DFT results

When Sn-for-Al substitution at the coincidence-site-lattice interface of θ-CuAl2(001) (Al-terminated) and TiN(001) (one solute atom per 0.72 nm², matched at 1:4 surface cells, rotated by 0°, TiN strained by 0.3% and 0.3%) is calculated with DFT-PBEsol (remark: not checked against measurements; an idealized interface, with no sites tried inside the TiN; the solute relaxes over 1 Å off that site), the segregation energy at the most stable site, relative to a substitutional site in bulk CuAl2 (negative = favorable segregation) is 0.38 eV.